Simulation summary

rev-vdW-DF2 run on reaction H2* + Cl* → HCl* + H* on Al-terminated Al3Ta(110) precovered with 8.6 Cl per nm², slab cell with a surface area of 1.4 nm² (remark: the layer has a lower arrangement that the search missed; the surface itself rearranges; may include a further rebuilding of the surface) finished: breaking H–H bond length in the transition state = 1.26 Å, forming H-Cl bond distance at the TS = 1.42 Å, transition-state imaginary-mode wavenumber with immobile slab atoms, sign dropped = 475 1/cm, net QTAIM charge on the adsorbate in the transition state = -0.89 e, ZPE(TS) − ZPE(reactant state) = 0.04 eV